DFT results

We ran ωB97X-D3(BJ) on gaseous Mo(SiH3)CpCl2 and found that its dipole moment is 5.84 D. We ran ωB97X-D3(BJ) on gaseous PH2SiBr3 and found that its dipole moment is 1.30 D. We ran ωB97X-D3(BJ) on gaseous RuH(dmbd)Br(CO)2 (dmbd: 2,3-dimethylbutadiene) and found that its dipole moment is 6.70 D. We ran rev-vdW-DF2 on gaseous AlC12H31O2Si2, the monomer of Al2(C6H15OSi)4H2 (C6H15OSi has SMILES CC(C)(C)[Si](C)(C)[O-]) (from the crystal with space group Pbcn, 4 formula units per primitive cell) and found that its dipole moment is 0.48 D.